Simulation summary

According to r²SCAN, a largely disordered Pb gate electrode on a-Al2O3, interfacial oxygen 4.5 nm⁻² (remark: a learned potential made the glass; this method failed its lab check) has a Φm,eff of 4.897 eV.
At the r2SCAN with HSE06 band edges level, the AlGaN2 (0001)–LaZn5 interface (remark: this method failed its lab check) shows an n-type SBH of 1.80 eV and a p-type SBH of 2.38 eV.
At the dielectric-dependent PBE0 level, amorphous Al0.6Hf0.4O1.7 on Si (remark: a learned potential made the glass; this method failed its lab check) shows a calculated forbidden gap width of the dielectric of 6.812 eV.
At the r2SCAN+rVV10 with HSE06 band edges level, a bilayer with ZrSSe on top of WTeS shows a conduction band offset of ZrSSe with respect to WTeS of -0.541 eV.